KAgPo [P4/nmm, No. 129], start: r²SCAN / G0W0@r2SCAN / minimum direct gap from r²SCAN-based G₀W₀ 0.98 eV / smallest vertical gap minus band gap by single-shot GW on r2SCAN orbitals 0.00 eV